First-principles data

HfRuGa (P-62m, #189) / r²SCAN / Hf 5d PDOS at E_F (states/eV/Hf atom) 0.79 / Ru 4d PDOS at E_F (states/eV/Ru atom) 0.54 / Ga 4s PDOS at E_F (states/eV/Ga atom) 0.034 / Ga 4p PDOS at E_F (states/eV/Ga atom) 0.50
Cu2GaS3 (Imm2, #44) / r²SCAN / Cu 3d PDOS at E_F (states/eV/Cu atom) 0.67 / Ga 4s PDOS at E_F (states/eV/Ga atom) 0.010 / Ga 4p PDOS at E_F (states/eV/Ga atom) 0.036 / S 3p PDOS at E_F (states/eV/S atom) 0.51
Pd6Pt5In (Cmmm, #65) / r²SCAN / Pd 4d PDOS at E_F (states/eV/Pd atom) 1.20 / Pt 5d PDOS at E_F (states/eV/Pt atom) 1.31 / In 5s PDOS at E_F (states/eV/In atom) 0.074 / In 5p PDOS at E_F (states/eV/In atom) 0.15
Pt7AlSn2 (I4/mmm) / r²SCAN / Pt 5d PDOS at E_F (states/eV/Pt atom) 0.46 / Al 3p PDOS at E_F (states/eV/Al atom) 0.21 / Sn 5s PDOS at E_F (states/eV/Sn atom) 0.065 / Sn 5p PDOS at E_F (states/eV/Sn atom) 0.34
YRuCuGe2 (I-4m2, #119) / r²SCAN / Y 4d PDOS at E_F (states/eV/Y atom) 0.57 / Ru 4d PDOS at E_F (states/eV/Ru atom) 1.00 / Cu 3d PDOS at E_F (states/eV/Cu atom) 0.19 / Ge 4s PDOS at E_F (states/eV/Ge atom) 0.028 / Ge 4p PDOS at E_F (states/eV/Ge atom) 0.25
SrCu2Sb2 (C2/m, #12) / r²SCAN / Sr 4d PDOS at E_F (states/eV/Sr atom) 0.098 / Cu 3d PDOS at E_F (states/eV/Cu atom) 0.050 / Sb 5s PDOS at E_F (states/eV/Sb atom) 0.033 / Sb 5p PDOS at E_F (states/eV/Sb atom) 0.21
Sr2GaGeTe5 (Cmc21, #36) / r2SCAN+rVV10 / Sr 4d PDOS at E_F (states/eV/Sr atom) 0.075 / Ga 4s PDOS at E_F (states/eV/Ga atom) 0.039 / Ga 4p PDOS at E_F (states/eV/Ga atom) 0.069 / Ge 4s PDOS at E_F (states/eV/Ge atom) 0.39 / Ge 4p PDOS at E_F (states/eV/Ge atom) 0.15 / Te 5s PDOS at E_F (states/eV/Te atom) 0.008
La9MgIn2 (P4/mmm, #123) / r²SCAN / La 5d PDOS at E_F (states/eV/La atom) 1.14 / La 4f PDOS at E_F (states/eV/La atom) 0.11 / In 5s PDOS at E_F (states/eV/In atom) 0.013 / In 5p PDOS at E_F (states/eV/In atom) 0.41
La2IrSi (Amm2, #38) / r²SCAN / La 5d PDOS at E_F (states/eV/La atom) 0.91 / La 4f PDOS at E_F (states/eV/La atom) 0.11 / Ir 5d PDOS at E_F (states/eV/Ir atom) 0.49 / Si 3p PDOS at E_F (states/eV/Si atom) 0.49
CoRhSb2 (P-3m1) / r²SCAN / Co 3d PDOS at E_F (states/eV/Co atom) 0.76 / Rh 4d PDOS at E_F (states/eV/Rh atom) 0.43 / Sb 5s PDOS at E_F (states/eV/Sb atom) 0.035 / Sb 5p PDOS at E_F (states/eV/Sb atom) 0.27
Ca3Au2Zn (Pnma) / r²SCAN / Ca 3d PDOS at E_F (states/eV/Ca atom) 0.52 / Au 5d PDOS at E_F (states/eV/Au atom) 0.047 / Zn 3d PDOS at E_F (states/eV/Zn atom) 0.006
Ca3Ga4Ge4 (C2/m, #12) / r²SCAN / Ca 3d PDOS at E_F (states/eV/Ca atom) 0.24 / Ga 4s PDOS at E_F (states/eV/Ga atom) 0.065 / Ga 4p PDOS at E_F (states/eV/Ga atom) 0.20 / Ge 4s PDOS at E_F (states/eV/Ge atom) 0.021 / Ge 4p PDOS at E_F (states/eV/Ge atom) 0.18